According to r2SCAN+rVV10, Be-Ge co-doped wurtzite AlN with 4.17% Be and 4.17% Ge on the cation sites (zero pressure, single Al44Be2Ge2N48 SQS realization, uniform (no nucleation or domain walls) switching through the layered hexagonal structure) (remark: this method missed its lab check; real films switch at far lower fields) has an intrinsic coercive field from the path's steepest slope (forward) of 32.0 MV/cm and an intrinsic coercive field from the path's steepest slope (backward) of 32.4 MV/cm. At the LAK on r2SCAN geometries level, an O atom (bonded to 3 In; 3.02 Å from the defect) at interstitial H (charge -1; as H on metal; nearest metals In at 1.8 Å, Zn at 2.0 Å, Ga at 2.7 Å, In at 2.8 Å and Zn at 2.9 Å) in amorphous In-Ga-Zn oxide (In:Ga:Zn = 3:1:2) (remark: such values missed their lab check; a learned potential made the glass; usually not the lowest form at this charge; includes a lasting rearrangement of the glass) shows a quadrupole coupling C_Q of ¹⁷O of 4.63 MHz. According to GGA-PBEsol, Zr segregant at the coincidence interface between Mo(110) and β-Si3N4(0001) (solute coverage 1 atom per 1.05 nm², 15:2 coincidence cell, 19.5° rotation, Si3N4 strained 3.6% and 1.5%) (remark: the same calculation in r2SCAN missed its lab check; an idealized interface, with no sites tried inside the Si3N4; the fracture surfaces are metastable) has a Rice-Wang change in the work of separation per solute atom (negative if embrittling) (solute on the Mo fracture surface) of 0.39 eV. At the DD-PBE0 level, H interstitial in amorphous In-W-Zn-O (In:W:Zn = 3:1:2) (structure 4, 155 atoms per cell, EF = EC, μ = ½E(H2)) (remark: a learned potential made the glass; not checked against measurements) shows a formation energy at the most stable site (charge +1) of -0.65 eV and a formation energy at the most stable site (charge -1, counting only the hydride at -1) of -0.22 eV. At the GGA-PBEsol level, Lu-substituted polar orthorhombic ZrO2 with Lu on 6.25% of cation sites and 1.56% of the O sites vacant to compensate it ((111) film, +2% biaxial strain, Zr30Lu2O63 SQS cell, homogeneous polarization switching via Pbcm with O crossing the cation planes) (remark: the same calculation in r2SCAN+rVV10 missed its lab check; real films switch at far lower fields) shows an intrinsic coercive field from the path's steepest slope (forward) of 17.4 MV/cm and an intrinsic coercive field from the path's steepest slope (backward) of 16.4 MV/cm. According to DD-PBE0 on HSE06 geometries, Cd_Si in beta-trisilicon tetranitride (charge 0, spin 1, about Cs symmetry, nucleus: N with 3 Si at 1.74 to 1.77 Å, 2.86 Å from the atom with the most spin, mean of 2 alike) has an isotropic ¹⁴N hyperfine coupling a of 2.12 MHz, an axial ¹⁴N hyperfine coupling b (A∥ = a + 2b) of 1.86 MHz, a quadrupole coupling eQVzz/h of ¹⁴N of -1.70 MHz and a net spin on the atom (in its Voronoi cell) of 0.063 electrons. At the r²SCAN level, a freestanding 0.98 nm (0001) film of tantalum heminitride (Ta2N) (#164) (6 atomic planes, Ta termination top and bottom, bulk-truncated d12(Ta–N) = 1.26 Å, 300 K, I ∥ [11-20]) (remark: not checked against measurements) shows a ballistic conductance per width (Fermi level shifted by -0.2 eV) of 7.55 G₀/nm, a ballistic conductance per width (Fermi level shifted by -0.1 eV) of 6.52 G₀/nm, a ballistic conductance per width (Fermi level shifted by +0.1 eV) of 7.57 G₀/nm and a ballistic conductance per width (Fermi level shifted by +0.2 eV) of 6.70 G₀/nm. At the RPBE on r2SCAN+rVV10 geometries level, a shorted capacitor of wurtzite Ga0.67Sc0.33N (0001) between Cu(111) electrodes (8 cation planes thick, ordered alloy with zigzag chains of the rarer cation, fcc Cu strained to fit the film, abrupt single-domain model) (remark: the same calculation in r2SCAN+rVV10 missed its lab check; includes any change in the interface's bonding) shows a change in the electron barrier on polarization switching (pointing away from the electrode minus toward it) of -0.02 eV. According to PBEsol on HSE06 geometries, interstitial H (charge +1; 5.1 Å into the Al0.25Ga0.75N from the interface at the N face (000-1) of Al0.25Ga0.75N; nearest its centre are H at 0.0 Å, N at 1.0 Å and Al at 2.0 Å) in a stack of Si3N4/Al0.25Ga0.75N (polar faces) (remark: atoms' shifts narrowly missed their lab check; one small model of the interface) has an initial-state Al 2p binding-energy shift caused by the defect (one atom 3.4 Å from the defect's centre) of 0.32 eV. At the HSE level, an interstitial H atom near the interface of Al2SiO5 with GaN(0001) (2.8 Å into a-Al2SiO5, interface 2 = N-face (000-1) GaN in contact with Al2SiO5, 1 O bonding in the +1 charge state, 1 Al bonding in the -1 charge state, Fermi energy at the GaN VBM, H2 molecules as reference) (remark: one site in one model; not converged with the cell's size; not checked against measurements) shows a formation energy (charge -1) of 3.90 eV. At the LAK on r2SCAN geometries level, an In atom (bonded to 5 O; 2.95 Å from the defect) at interstitial H (charge -1; as H on metal; nearest metals In at 1.8 Å, Ga at 2.3 Å, Ga at 2.5 Å, In at 3.0 Å and In at 3.1 Å) in amorphous indium gallium oxide with an atomic In:Ga ratio of 1:2 (remark: such values missed their lab check, which had only other elements; a learned potential made the glass; usually not the lowest form at this charge; the sign means little, as η is near 1) shows a quadrupole coupling C_Q of ¹¹⁵In of 305 MHz. According to HISS, O_i in monoclinic zirconium oxide (spin magnetic moments of 1 and 0 μB in charge states -1 and -2, respectively) (remark: one charge is never the lowest (negative U); such values missed their lab check) has a vertical emission energy if radiative (electron capture at charge -1) of 1.55 eV and a vertical photoionization energy (electron release from charge -2) of 5.26 eV. According to a mean-field microkinetic model on rev-vdW-DF2 (worse than guessing on published processes), thermal ALD of HfSi on Si-terminated HfSi(210) (axes b < c < a) from Hf(N(CH3)2)3Cp, then Si2H6 (doses: 10 Pa for 2 s then 100 Pa for 10 s, with 5 s purges) (remark: this model missed its lab check; the model has no sink for the precursor's carbon, so any that stays limits growth; no growth of HfSi, with solid SiC favoured; that may be false, as this functional puts deposition too far uphill) has a net Hf growth per cycle (200 °C) of 0.00 atoms/nm², a net Si growth per cycle (200 °C) of 0.00 atoms/nm², a net Hf growth per cycle (300 °C) of 0.00 atoms/nm², a net Si growth per cycle (300 °C) of 0.00 atoms/nm², a net Hf growth per cycle (400 °C) of 0.00 atoms/nm² and a net Si growth per cycle (400 °C) of 0.00 atoms/nm². According to r2SCAN+rVV10, the band of the umbrella of CH3 bonded to two Mo and Pt (mixed with the umbrella of CH3 bonded to Pt; 2 modes per cell) at the reacting site after the step Pt(MeCp)Me3 → Pt(MeCp)Me2* + Me* on bare Mo(110) (1.1 nm² cell) (remark: such values missed their lab check in r2SCAN+rVV10; other bonds also changed, which the equation doesn't show; the product may have lower forms) has a harmonic wavenumber (intensity-weighted mean) of 1183 cm-1 and a harmonic wavenumber with D in place of H of 906 cm-1. According to HSE06 ΔSCF on r2SCAN+rVV10 geometries, a surface Al atom (bonded to 3 N, and to N of the adsorbate; 0.1 Å above the adsorbate-free surface's top heavy atom; one of 3 alike) beside reacted Hf(NEtMe)4 (split into C9H24HfN3 (on Al and N) and C3H8N (on Al)) on bare AlN(10-10) surface (adsorbed at an areal density of 0.59/nm²) (remark: its lab check passed, but had no case like this; other products may be lower) has a core-level Al 2p3/2 binding-energy shift (relative to the substrate's own line) of 0.45 eV. According to PBEsol on rescaled r2SCAN geometries, a free-standing 1.17 nm thick (10-10) film of Ru (P63/mmc) (10 atomic layers, both faces Ru-terminated and cut 0.78 Å above the next layer, with 8.7 Cl atoms/nm² adsorbed in an ordered layer on the top face, 300 K, current along [0001]) (remark: not checked against measurements; functionals differ widely on its moments; the adsorbed atoms are so close that they probably repel and overlap) has a ballistic conductance per width (Fermi level shifted by -0.2 eV) of 14.0 G₀/nm, a ballistic conductance per width (Fermi level shifted by -0.1 eV) of 14.1 G₀/nm, a ballistic conductance per width (Fermi level shifted by +0.1 eV) of 14.4 G₀/nm and a ballistic conductance per width (Fermi level shifted by +0.2 eV) of 16.9 G₀/nm.